Calculated properties

alpha-aluminum(III) oxide, nearest-neighbor Cl_O–Zr_Al pair, charge-state-specific ground-state geometry
functional: DD-r2SCAN
remark: the spin is unsure; not checked against measurements
(+1/0) donor level above the valence band: 7.79 eV
pressure dependence of the (+1/0) level above E_V, d(E_T − E_V)/dP: 13 meV/GPa
d(E_C − E_T)/dp, +1/0 level: 37 meV/GPa

amorphous In-Ga-Zn oxide (In:Ga:Zn = 2:1:3), O atom (bonded to 3 In and 1 Zn at 1.99 to 2.29 Å), defect-free, quenched sample 4
functional: LAK on r2SCAN geometries
remark: such values missed their lab check; a learned potential made the glass
¹⁷O C_Q: 2.44 MHz

CpIr(CO)2/purge/HCOOH/purge sequence for thermal Ir ALD on Ir(100), doses: 10 Pa for 2 s then 100 Pa for 10 s, with 5 s purges
functional: a mean-field microkinetic model on r2SCAN+rVV10//rev-vdW-DF2 (worse than guessing on published processes)
remark: this model missed its lab check; the precursor already loosens a ligand as it lands; the model has no sink for the precursor's carbon, so any that stays limits growth; self-limited growth, with solid C favoured
net per-cycle Ir growth at 400 °C: 2.1 atoms/nm²

amorphous Ga-Zn oxide (Ga:Zn = 1:1), Zn atom (bonded to 5 O; to 4 O without the defect; 3.85 Å from the defect) at interstitial H (charge -1; as H on metal; nearest metals Zn at 1.6 Å, Zn at 1.6 Å, Ga at 2.7 Å, Ga at 3.0 Å and Ga at 3.4 Å)
functional: r²SCAN
remark: such values missed their lab check; a learned potential made the glass; usually not the lowest form at this charge; includes a lasting rearrangement of the glass
⁶⁷Zn quadrupolar coupling constant C_Q: 21.2 MHz
asymmetry η_Q of the quadrupole coupling tensor: 0.63

tetragonal SrTiO3 in I4/mcm, Pd on Ti's site, charge -2, spin 1, about Ci symmetry, nucleus: Ti with 6 O at 1.80 to 2.02 Å, 3.89 Å from the atom with the most spin, mean of 2 alike
functional: HSE
remark: hardly checked against measurements for such a metal; much of the isotropic part may be the PAW potential's error; some of the distortion may be the host's own; the orbital term is left out, and may be large
A_iso(⁴⁷Ti): -3.31 MHz

monoclinic hafnium(IV) oxide in #14, nearest-neighbor Si_Hf–Sn_Hf pair, charge -1, spin 1/2, about C1 symmetry, nucleus: O with 3 Hf at 2.16 to 2.21 Å, 1 Sn at 2.28 Å and 1 O at 2.48 Å, 2.28 Å from the atom with the most spin
functional: HSE
remark: this charge is never the stable one
isotropic part of the ¹⁷O hyperfine tensor: -121 MHz
anisotropic ¹⁷O hyperfine coupling constant b (A∥ = a + 2b): -17.3 MHz
electric quadrupole interaction constant eQV_zz/h of O-17: -1.30 MHz
asymmetry of the EFG tensor: 0.45
net unpaired spin inside the atomic Voronoi polyhedron: 0.123 electrons
PAW-sphere s spin population of the atom: 0.014 electrons

a Si dangling bond (backed by three N) with added OH near the interface of Si3N4 on the polar faces of Al0.25Ga0.75N, 1.0 Å into the amorphous Si3N4 from interface 2, the N face, (000-1), of Al0.25Ga0.75N against Si3N4
functional: HISS
remark: one site in one model; shallow levels aren't counted; a lower structure may be missing
charge state with the lowest formation energy at every Fermi level in the Al₀.₂₅Ga₀.₇₅N gap: 0.00 e

MgO in Fm-3m, Na on Mg's site next to interstitial H, charge 0, atom: Na with 1 H at 1.79 Å and 6 O at 2.09 to 2.35 Å, part of the defect
functional: r2SCAN ΔSCF
remark: such values missed their lab check, which had only other elements
Na 1s binding energy minus that of sodium substituting for magnesium in charge state -1: 0.90 eV
Na 1s BE shift due to initial-state effects, relative to the Na-on-Mg defect at q = -1: 0.98 eV
final-state contribution to the Na 1s core-level shift relative to Na on the Mg site in charge state -1: -0.08 eV